[RPBE on r²SCAN geometries] TaC (Fm-3m), Ir migration by the vacancy mechanism, on C's site, paired with a vacancy of C (remark: not checked against measurements; activation energies built on it missed their lab check): migration barrier in all three dimensions = 2.81 eV, highest saddle-point energy for solute jumps, relative to the most stable solute–vacancy pair = 1.94 eV
[DFT-r2SCAN] RuSi (Pm-3m), Cr migration by the interstitial mechanism (remark: not checked against measurements; too small to resolve in some methods): migration barrier in all three dimensions = 0.21 eV, activation energy for migration as a true interstitial, with no stop on a host atom's site = 0.21 eV
[optB86b-vdW on r²SCAN geometries] Ni3Si (trinickel silicide) (Pm-3m), Ta diffusion via vacancies, on Ni's site, paired with a vacancy of Ni (remark: not checked against measurements; an upper bound; activation energies built on it missed their lab check): migration barrier in all three dimensions = 0.94 eV, highest saddle-point energy for solute jumps, relative to the most stable solute–vacancy pair = 0.42 eV
[PBEsol on r²SCAN geometries] Nb2N (niobium subnitride) (P-31m), Zr diffusion via vacancies, on Nb's site, paired with a vacancy of Nb (remark: not checked against measurements; activation energies built on it missed their lab check): E_m in the (001) plane = 3.19 eV, E_m (3D), upper bound = 3.71 eV, highest saddle-point energy for solute jumps, relative to the most stable solute–vacancy pair = 2.79 eV
[DFT-r2SCAN] diffusion of the interstitial O along the coincidence interface of Al3Sc(111) with N-terminated TiN(111), matched at 1:4 surface cells, rotated by 0°, TiN strained by -3.4% and -3.4% (remark: this method missed its lab check; an idealized interface): [10-1] migration barrier = 1.13 eV, [-12-1] migration barrier = 1.13 eV, lowest-direction migration energy relative to bulk = 0.55 eV, migration barrier in the easiest direction minus the bulk's, plus the segregation energy = -0.54 eV
[RPBE on r²SCAN geometries] N2 Ta1 Ti1 (I41/amd), migration of the Si interstitial, an ordered alloy (remark: not checked against measurements; sensitive to the numerical settings): migration barrier E_m (∥ [100]) = 1.51 eV, migration barrier in all three dimensions = 1.71 eV, transition-state solution energy of Si, highest saddle, vs. elemental bulk Si = 9.16 eV, activation energy for migration as a true interstitial, with no stop on a host atom's site = 1.06 eV
[DFT-r2SCAN] HfC (hafnium(IV) carbide) (Fm-3m), Fe diffusion via vacancies, on Hf's site, paired with a vacancy of Hf (remark: not checked against measurements; a lower path may be missing; activation energies built on it missed their lab check): migration barrier in all three dimensions = 4.64 eV, highest saddle-point energy for solute jumps, relative to the most stable solute–vacancy pair = 4.11 eV
[DFT-r2SCAN] N3 Nb4 (I4/mmm), Zr diffusion via vacancies, on Nb's site, paired with a vacancy of Nb (remark: not checked against measurements; activation energies built on it missed their lab check): E_m in the (001) plane = 4.07 eV, E_m (3D), upper bound = 4.45 eV, highest saddle-point energy for solute jumps, relative to the most stable solute–vacancy pair = 3.01 eV
[DFT-r2SCAN] diffusion of the W vacancy along the (112)[1-10] symmetric tilt grain boundary in C11b WSi2 (remark: not checked against measurements; may depend on the cell's width): [11-1] migration barrier = 4.01 eV, lowest-direction migration energy relative to bulk = -2.47 eV, migration barrier in the easiest direction minus the bulk's, plus the segregation energy = -3.27 eV
[RPBE on r²SCAN geometries] AuAl2 (gold dialuminide) (Fm-3m), Ru diffusion via vacancies, on Al's site, paired with a vacancy of Al (remark: not checked against measurements; an upper bound; activation energies built on it missed their lab check): migration barrier in all three dimensions = 2.35 eV, highest saddle-point energy for solute jumps, relative to the most stable solute–vacancy pair = 1.97 eV
[DFT-r2SCAN] MoSi2 (moly disilicide) (I4/mmm), Ir diffusion via vacancies, starting from Ir on Si's site and a vacancy of Si, whose lowest pair has Ir moved to Mo's site (remark: not checked against measurements; an upper bound; activation energies built on it missed their lab check): E_m in the (001) plane = 1.45 eV, E_m (3D), upper bound = 3.79 eV
[optB86b-vdW on r²SCAN geometries] Al1 C1 Ta2 (P63/mmc), Ti diffusion via vacancies, starting from Ti on Al's site and a vacancy of Al, whose lowest pair has Ti moved to Ta's site (remark: not checked against measurements; activation energies built on it missed their lab check): E_m in the (001) plane = 1.33 eV, highest saddle-point energy for solute jumps, relative to the most stable solute–vacancy pair = 1.33 eV